r2SCAN+D3(BJ)+SOC predicts that Cd₂HgSSe₂ [P3m1] (remark: doubtful: the gap is so narrow that the bands may be inverted) has a harmonic average of the effective mass of holes over crystal directions of 0.093 m_e.

revPBE0 gives BaP [P-6m2] a calculated band gap of 1.91 eV.

DFT-r2SCAN predicts that SnTaV₂ [Cmcm] ((001)-plane biaxial strain: -0.75%) (remark: without LO-TO splitting) has a maximum zone-center phonon frequency (no LO-TO splitting) of 295 cm-1.

DFT-PBEsol gives SnSi₅C₆ [P3m1] an electron band mass of 0.44 m_e.

PET-OMat-S (machine-learned potential) gives Au₅PdNb₂Mg₄ [I4/mmm] a VRH shear modulus G of 39.97 GPa, an E_VRH of 106.6 GPa, a maximum phonon frequency at Γ (simulation cell) of 295.0 cm-1, a Mg₂NbPd₃–Mg₂NbAu₃ mixing energy (P4/mmm endmembers as reference) of -3.296 meV atom⁻¹, an isotropic Poisson ratio (VRH) of 0.334 and a polycrystalline longitudinal sound velocity of 3.839 km/s.

HSE12 predicts that SrBaCl₄ [R-3m] has a bulk modulus B of 34 GPa.

SevenNet-0 (machine-learned potential) predicts that AlGa₂InP₄ [P-4m2] ((001)-plane biaxial strain: +1%) has a V/N of 22.3 A^3/atom.

r2SCAN+D4 predicts that CuBC₄N₄ [P-43m] has an εs of 3.3.